[r²SCAN] MoCo2Pt [I-4m2]: real permittivity ε′ at 633 nm = 12, imaginary part of the relative permittivity at 633 nm = 34
[r²SCAN] hexagonal Na1 Pd3 Sn2 [P6mm, no. 183]: real permittivity ε′ at 633 nm = -7.6, imaginary part of the relative permittivity at 633 nm = 14